Calculated properties

formula & case & method & remark & Fermi level relative to the conduction band minimum of the undoped host at the same electron concentration with a jellium background [eV] \\
\hline
heavily silicon-doped BP (F-43m, 2.7×10²¹ dopant atoms/cm³ on 6.25% of the boron sites) & neutral dopants in a periodic supercell, undoped r2SCAN lattice parameters, without SOC & LAK on r²SCAN geometries & not checked against measurements & 0.462 \\